Simulation summary

Compound & Symmetry & Case & Functional & Remark & Result \\
\hline
Cu3Ge & P63/mmc & (10-11) surface, 12.2 Å film & PBEsol+D3(BJ) & - & density of electronic states g(E) within roughly 0.2 eV on either side of the Fermi level 0.313 states/eV per atom \\
(0 1 0) CuScSrTe$_{3}$ surface & P2$_{1}$/m & film thickness 4.2 Å & HSE & - & nearest-neighbor distance averaged over all atoms 2.742 Å; vertical distance between the film's topmost and bottommost nuclei 3.542 Å; minimum nearest-neighbour distance 2.522 Å \\
F$_{6}$PdRb & R-3m & - & r²SCAN & - & density of electronic states g(E) within roughly 0.2 eV on either side of the Fermi level 1.335 states/eV per atom \\
(10-11) Nb$_{7}$Rh$_{6}$ surface & R-3m & film thickness 13.3 Å & EV93 & - & density of electronic states g(E) within roughly 0.2 eV on either side of the Fermi level 1.100 states/eV per atom \\
Al2Se3 & I41md & neutral Se vacancy (2-fold site), 30-atom cell, Al-rich & LDA & doubtful: it includes the strain energy of another functional's geometry & E$_{f}$ 1.77 eV \\
Mn$_{2}$O$_{7}$Ta$_{2}$ & C2/m & vanadium on the Ta site, 1/6 substitution & r2SCAN+rVV10 & not the ground state & total spin moment per cell 30 μ_B; largest on-site spin moment 4.274 μ_B \\
(0 0 1) PtPu surface & Cmcm & film thickness 4.2 Å & GGA-PBEsol & - & work function 3.39 eV \\
Bi$_{2}$FeZr$_{6}$ & P31m & neutral vacancy on the Zr sublattice ($\mathrm{V_{Zr}}$) (14-fold site), 27-atom host supercell, chemical potentials taken from the elemental phases & GGA-PBEsol & - & E$_{f}$ 2.95 eV \\
Br$_{3}$CsPd & C2/c & - & LDA (VWN) & doubtful & hole conductivity effective mass (directional harmonic mean) 3.183 m_0 \\
BaTe & Pm-3m & neutral Te self-interstitial ($\mathrm{Te_{i}}$), supercell size: 32 atoms & DD-RSH-CAM & - & computed largest eigenvalue gap in the neighborhood of the Fermi level 1.169 eV; computed electronic gap between occupied and empty levels 1.169 eV \\
BeCuS$_{2}$ & P-4m2 & - & GGA-PBEsol & - & density of electronic states g(E) within roughly 0.4 eV on either side of the Fermi level 0.469 states/eV per atom \\
epsilon-Al$_{8}$Fe$_{5}$ & - & - & r²SCAN & - & a-axis lattice constant 8.776 Å \\
NO$_{3}$Zr$_{8}$ & C2/m & - & HSE & - & density of electronic states g(E) within roughly 0.4 eV on either side of the Fermi level 0.271 states/eV per atom \\
(0 0 1) Al$_{4}$CrHf surface & Pmma & film thickness 6.6 Å & HSE12 & - & net magnetic moment μ 0.56 μB/atom \\
ordered Ga$_{0.125}$Al$_{0.875}$P$_{0.5}$As$_{0.5}$ & P1 & neutral As-on-P antisite ($\mathrm{As_{P}}$) (site 3 of 4), 32-atom host supercell, chemical potentials taken from the elemental phases & GGA-PBEsol & - & E$_{f}$ 0.28 eV \\
(1 0 0) Al$_{2}$Nb$_{3}$ surface & P4/mbm & film thickness 7.0 Å & r2SCAN+SOC & - & work function 4.18 eV \\
AlBN2 & P-4m2 & neutral N vacancy (next to 4 B), 32-atom cell & LAK & doubtful & total spin moment per cell 0.043 μ_B; largest on-site spin moment 0.005 μ_B \\
ordered Hf$_{0.5}$Zr$_{1.5}$Pd & P4mm & - & GGA-PBEsol & without LO-TO splitting & highest-frequency Γ mode without LO–TO splitting 225 cm^-1 \\
(1 1 0) Br$_{6}$Cs$_{2}$Mn surface & Fm-3m & film thickness 11.2 Å & GGA-PBEsol & - & conduction band minimum below the vacuum level 5.47 eV \\
CaCuGe$_{2}$Pt & I-4m2 & neutral vacancy on the Ge sublattice ($\mathrm{V_{Ge}}$), supercell size: 25 atoms & r²SCAN & - & mean radial displacement of the defect's first coordination shell (positive outward) -0.522 Å; largest atomic shift in the host crystal 1.428 Å \\
STeW & - & neutral vacancy on the W sublattice ($\mathrm{V_{W}}$) (12-fold site) in a sheet, supercell size: 36 atoms & LDA & - & VBM depth below vacuum 5.05 eV \\
(1 0 1) AuCuIn$_{4}$ surface & P4/mmm & film thickness 3.7 Å & HSE & - & density of electronic states g(E) within roughly 0.2 eV on either side of the Fermi level 0.346 states/eV per atom \\
Cl$_{6}$LiNa$_{2}$Tl & R3 & neutral Na-on-Tl antisite ($\mathrm{Na_{Tl}}$), 40-atom host supercell, chemical potentials taken from the elemental phases & r2SCAN+D3(BJ)-ATM & doubtful: it includes the strain energy of another functional's geometry & E$_{f}$ 1.43 eV \\
(11-20) N$_{2}$OSnTi$_{4}$ surface & P-6m2 & film thickness 6.1 Å & GGA-PBEsol & - & surface energy per unit area 2.06 J m⁻² \\